Calculated properties

crystal, symmetry, system, theory, remark, result
trigonal HfSn2PtS8, P3m1, +1.2% biaxial strain in the (0001) plane, TM, -, energy at which optical absorption first reaches 10 per micrometre 1.892 eV; reflectance R at λ = 589 nm 36.21 %; n(589 nm) 3.828; extinction coefficient k at 589 nm 0.832; n(193 nm) 2.447; extinction coefficient k at 193 nm 1.877
delafossite silver aluminate, R-3m, -, HLE16, -, optical transition energy (median) 6.633 eV
MgLaAgPb2, I-4m2, -, optB88-vdW, -, DOS within ~0.2 eV of EF 0.596 states/eV per atom
Sn4Ge4SeSTe6, P-1, +2.4% biaxial strain in the (001) plane, DFT (r2SCAN), -, energy relative to the unstrained structure 9.891 meV atom⁻¹; average in-plane stress (tensile positive) 2.334 GPa
tetragonal La2RhAl4Ge2, I4/mmm, -, MACE-MPA-0 (machine-learned potential), without LO-TO splitting, highest phonon wavenumber at q = 0 (without LO–TO splitting) 353 cm^-1
triclinic FeGe2F6, P-1, -, DFT (r2SCAN), -, largest atomic spin magnetic moment 3.712 μB
defect chalcopyrite manganese gallium selenide, -, spins up-up-down-down, PBEsol+U, -, total magnetic moment per atom 0.00 μ_B/atom
hexagonal Mo2GaC, P-6m2, -, hybrid DFT (HSE06), -, mean magnitude of the group velocity on the Fermi surface 5.257 10⁵ m/s